DFT results

According to HSE, HfTiZr2O2 [Cm] has a density of states within about 0.4 eV of the Fermi level of 0.255 states/eV per atom.
At the GGA-PBEsol level, Ti4Al2Sn5Ge [Cm] shows a density of states within about 0.4 eV of the Fermi level of 0.451 states/eV per atom.
According to LDA, Au9InSn2 [P-6m2] ((0001) biaxial strain, ε∥ = +3%, ε⊥ = 0) has a density of states within about 0.4 eV of the Fermi level of 0.361 states/eV per atom.
At the BEEF-vdW level, Rh2ZnPdBi8 [Fmmm] shows a density of states within about 0.4 eV of the Fermi level of 0.411 states/eV per atom.
At the GGA-PBEsol level, Cd2Al [Immm] shows a density of states within about 0.4 eV of the Fermi level of 0.356 states/eV per atom.
According to r²SCAN, CrPd2 [Fmmm] has a density of states within about 0.4 eV of the Fermi level of 0.810 states/eV per atom and a largest spin moment on one atom of 3.304 μB.
According to vdW-DF-cx, CrPt3Te8 [C2/m] has a density of states within about 0.4 eV of the Fermi level of 0.341 states/eV per atom, a spin polarisation near the Fermi level of -0.20 % and a largest spin moment on one atom of 2.898 μB.
According to GGA-PBEsol, AgFe2SbTe4 [Ama2] (remark: not the ground state) has a density of states within about 0.4 eV of the Fermi level of 0.950 states/eV per atom, a spin polarisation near the Fermi level of -48.60 %, a largest spin moment on one atom of 2.554 μB and an energy relative to the I-42m order of -4.176 meV/atom.
At the mBEEF level, NbW2Mo3Co7 [R3m] ((0001) in-plane biaxial strain of -3.6%) shows a density of states within about 0.4 eV of the Fermi level of 1.087 states/eV per atom, a spin polarisation near the Fermi level of -17.57 % and a largest spin moment on one atom of 1.529 μB.
At the BEEF-vdW level, LaTa2Fe3 [P4/mmm] (spin polarisation off) shows a density of states within about 0.4 eV of the Fermi level of 0.852 states/eV per atom.
According to WC, BaTa4C6 [P4/mmm] has a density of states within about 0.4 eV of the Fermi level of 0.546 states/eV per atom.
At the HSE level, Hf4TiSe5Te5 [P3m1] shows a density of states within about 0.4 eV of the Fermi level of 0.179 states/eV per atom.
According to r²SCAN, Ti5Al3C [P63/mcm] has a density of states within about 0.4 eV of the Fermi level of 0.820 states/eV per atom.
At the optB88-vdW level, Zr5NbC5 [C2/m] ([001] axis strained by +1.5%, remaining dimensions unchanged) shows a density of states within about 0.4 eV of the Fermi level of 0.346 states/eV per atom.
According to r²SCAN, Cr4SbP7 [P1] (P = 10 GPa) has a density of states within about 0.4 eV of the Fermi level of 0.349 states/eV per atom.
According to MS1, Zr2Ta2FeCo [P4212] has a density of states within about 0.4 eV of the Fermi level of 1.058 states/eV per atom.
At the HSE level, Ti6C3S2 [C2/m] ((100) in-plane biaxial strain of +1%) shows a density of states within about 0.4 eV of the Fermi level of 0.363 states/eV per atom, an energy relative to the unstrained cell of 2.368 meV/atom and a mean in-plane stress, positive in tension of 2.926 GPa.
According to GGA-PBEsol, YTiAu6 [P1] has a density of states within about 0.4 eV of the Fermi level of 0.490 states/eV per atom.
According to GGA-PBEsol, Al2Ga2N2PAs [Pm] has a density of states within about 0.4 eV of the Fermi level of 0.096 states/eV per atom and an energy relative to the Cm order of -0.136 meV/atom.
According to r²SCAN, HfNb2Pd15Si3 [Cmmm] (-0.8% uniaxial strain along [010]) has a density of states within about 0.4 eV of the Fermi level of 0.586 states/eV per atom, an energy relative to the unstrained cell of 0.632 meV/atom and a uniaxial stress, positive in tension of -1.771 GPa.
According to TM, Mg2CaBN3 [P63/mmc] has a density of states within about 0.4 eV of the Fermi level of 0.207 states/eV per atom.
According to r²SCAN, Ti3Nb2V2N7 [R3m] (P = 10 GPa) has a density of states within about 0.4 eV of the Fermi level of 0.547 states/eV per atom.
At the r²SCAN+rVV10 level, skutterudite LaRu4Sb12 shows a density of states within about 0.4 eV of the Fermi level of 0.508 states/eV per atom.
According to MS-B86bl, Hf2Sn3Te10 [P-3m1] has a density of states within about 0.4 eV of the Fermi level of 0.357 states/eV per atom.
At the r²SCAN level, Sr2ZrBiO6 [P21/c] (uniaxial [010] strain of +1.5%) shows a density of states within about 0.4 eV of the Fermi level of 0.206 states/eV per atom, an energy relative to the unstrained cell of 1.638 meV/atom and a uniaxial stress, positive in tension of 2.537 GPa.
At the HSE level, TaCr2Mo8 [C2/m] (constrained to the TaW2Mo8 lattice) shows a density of states within about 0.4 eV of the Fermi level of 0.440 states/eV per atom.
At the r²SCAN level, PdAgCuO4 [Imma] shows a density of states within about 0.4 eV of the Fermi level of 0.434 states/eV per atom.
At the GGA-PBEsol level, Ta5In11 [P4mm] shows a density of states within about 0.4 eV of the Fermi level of 0.546 states/eV per atom.
According to LDA+SOC, CaAg2Se4 [I41/a] (P = 1 GPa) has a density of states within about 0.4 eV of the Fermi level of 0.336 states/eV per atom.
According to GGA-PBEsol, Zr2VAl3 [R-3m] (antiferromagnetic order between adjacent (10-10) planes) has a density of states within about 0.4 eV of the Fermi level of 0.902 states/eV per atom, a largest spin moment on one atom of 0.000 μB and an energy relative to the ferromagnetic start of -2.67 meV per V atom.
At the r²SCAN level, Nb4VC3 [P63/mmc] shows a density of states within about 0.4 eV of the Fermi level of 0.406 states/eV per atom, a spin polarisation near the Fermi level of 31.84 % and a largest spin moment on one atom of 2.092 μB.
At the r²SCAN+D3(BJ) level, V2Sn3Se10 [P-3m1] (P = 2 GPa) shows a density of states within about 0.4 eV of the Fermi level of 0.386 states/eV per atom, a spin polarisation near the Fermi level of 73.02 % and a largest spin moment on one atom of 1.584 μB.